DFT results

clean bixbyite In₂O₃(111) surface, C atom (bonded to O and 2 C, and to O of the surface) of intact adsorbed hexafluoroacetylacetone (enol), adsorbate coverage of 0.56 per nm² by r²SCAN+rVV10 => C–O bond length 1.45 Å, lower end of the C–C bond-length range 1.49 Å, longest C–C bond 1.54 Å, d(C–O_surf) 1.41 Å, vertical position with respect to the top non-H surface atom prior to adsorption 1.3 Å
bare β-Si3N4(0001), C atom (bonded to O and W; one of 3 alike) of intact adsorbed W(CO)6, coverage 0.67 per nm² by r²SCAN+rVV10 (remark: the surface is metastable, as it has a lower form) => C–O bond length 1.15 Å, C–W bond length 2.05 Å, vertical position with respect to the top non-H surface atom prior to adsorption 3.4 Å
bare (111) face of Cu₂O, C atom (in C11H19O2; bonded to O and 2 C; one of 2 alike) of reacted 2,2,6,6-tetramethyl-3,5-heptanedione (enol) (split into C11H19O2 (on Cu) and H (on O)), adsorbate coverage of 0.81 per nm² by r²SCAN+rVV10 (remark: another termination may be more stable; the surface is metastable, as it has a lower form; includes a rearrangement of the slab; other products may be lower) => C–O bond length 1.28 Å, lower end of the C–C bond-length range 1.40 Å, longest C–C bond 1.53 Å, vertical position with respect to the top non-H surface atom prior to adsorption 2.2 Å